Calculated properties

Formula	Space group	System	Method	Result
(100)-oriented monoclinic FeBi3O7 surface	#4	outermost layer 2 Bi, subsurface O, from the bulk band edges	HSE06	EA 3.9 eV
Bi2FeSbO8	Cmmm	(010) surface, ending in 2 O over Bi2FeSbO4	r²SCAN	surface formation energy 0.4 J/m²